DFT results

We ran HSE06 on NbTa2(10-10) (space group P-3m1, No. 164) (16.1 Å film) and found that its work function Φ is 3.82 eV.
When the (110) surface of In2NAs (space group Pmc21) (13.5 Å film) is calculated with PBEsol, the ionization potential is 5.00 eV.
We ran HISS on CuFe4Rh5(101) (space group P4/mmm, No. 123) (5.8 Å film) and found that its near-Fermi-level density of states (DOS, window half-width ≈ 0.2 eV) is 0.207 states/eV per atom, its spin polarization ratio near the Fermi energy is 1.49 % and its largest local spin magnetic moment μ_spin is 3.702 μB.
When Mg substituting for Mo in ZnMoO4 (space group P2/c) (1 in 4) is calculated with r2SCAN, the calculated largest Eg near the Fermi energy is 1.590 eV and the calculated gap between the highest occupied and lowest unoccupied levels is 0.000 eV. Experiment gives undoped ZnMoO4 (wolframite, P2/c) a band gap of 3.22 eV.